Formula; Symmetry; Case; Theory; Remark; Result
Li2IrIn; No. 216; neutral iridium vacancy defect (Vac(Ir)), 32-atom host supercell; PW91; -; electronic density of states near the Fermi level (within about 0.4 eV) 0.345 states/eV per atom
cuprite red copper oxide; -; cadmium dopant on a copper site (Cd(Cu)), sublattice concentration 1/16; PBE+U; doubtful; "total spin magnetic moment of the cell 0.000 μB; largest local spin magnetic moment μ_spin 0.000 μB"
ordered PbS0.2Se0.8(110); No. 139; slab thickness = 9.1 Å; DFT-PBEsol; doubtful; γ_surf 0.24 J m-2
L12 Pd3Au; -; -; EAM (force field); -; Debye temperature from elastic constants 233.5 K